DFT results

Q: What does DFT (r2SCAN) give for the Hf-Sn compound Hf2Sn (I4/mcm, No. 140)?
A: The mass density is 11.98 g/cc, the mean NN distance is 2.866 Å, the a-axis length is 6.872 Å, the lattice constant c is 5.585 Å and the mean distance between the tin site and the 10 closest atoms is 2.933 Å.

Task: estimate the HSE06+D3(BJ) result for the hafnium zirconium tantalum selenide HfZrTaSe6 (R3, No. 146) (remark: doubtful: it includes the strain energy of another functional's geometry).
Answer: E_f -1.28 eV/atom

Task: estimate the DFT (r2SCAN) result for the Ba-Sr-Mg-Cu compound BaSrMg5Cu5 (Pmmm, No. 47).
Answer: mass density 4.293 g/cc, mean NN distance 2.789 Å, a-axis length 4.304 Å, unit-cell edge length b 6.039 Å, lattice constant c 9.884 Å and Cu-site bond distance averaged over the first neighbor shell 2.711 Å

Q: What does DFT-PBEsol give for Pt2NiAl3 (Ibam)?
A: The E_f is -0.62 eV/atom.

Task: estimate the hybrid DFT (HSE06) result for the Rh-Ag-Cu compound RhAg3Cu4 (P2/m, No. 10) (remark: doubtful: it includes the strain energy of another functional's geometry).
Answer: E_f 0.16 eV/atom

Q: What does PET-OMAD-S (machine-learned potential) give for zirconium monogermanide (P6_3/mmc, No. 194) (started as NiAs type)?
A: The E_f is -0.63 eV/atom.

Task: estimate the DFT-PBEsol result for stannite Cu2CdGeTe4.
Answer: E_f -0.11 eV/atom

Task: estimate the SCAN result for the niobium molybdenum oxide Nb2MoO8 (Cmm2, No. 35) (+2% biaxial strain in the (001) plane).
Answer: directionally averaged hole effective mass (harmonic mean) 2.343 m_0

Task: estimate the SevenNet-l3i5 (machine-learned potential) result for Sr2RhZn (R3m).
Answer: E_f -0.46 eV/atom

Q: What does PET-MAD-S 1.6 (machine-learned potential) give for In2PAs (P-3m1, No. 164) (P-3m1 order with 25% unlike pairs)?
A: The average volume per atom is 22.2 A^3/atom.

Q: What does DFT (r2SCAN) give for the Hf-Pd-In compound Hf4Pd5In (P4/mmm, No. 123)?
A: The theoretical band gap is 0.00 eV.

Task: estimate the DFT (r2SCAN) result for the gallium indium oxide GaInO3 (R3m, No. 160).
Answer: average electron effective mass 0.16 m_0

Task: estimate the DFT (LDA) result for BiAsSe (Pnma) (remark: doubtful: it includes the strain energy of another functional's geometry).
Answer: E_f -0.11 eV/atom

Task: estimate the rVV10 result for COSe (R3m, No. 160).
Answer: polycrystalline shear modulus in the Voigt-Reuss-Hill approximation 4.89 GPa, E_VRH 12.46 GPa, elastic constant C11 13.07 GPa, elastic constant C12 5.71 GPa and elastic constant C13 2.37 GPa

Task: estimate the rVV10 result for ZnGeTe (P3m1, No. 156).
Answer: near-Fermi-level density of states (DOS, window half-width ≈ 0.2 eV) 0.368 states/eV per atom and Fermi-surface average of vF 6.473 10⁵ m/s

Task: estimate the WC result for the cesium cadmium gallium phosphide CsCdGaP2 (C2/m, No. 12).
Answer: average electron effective mass 0.15 m_0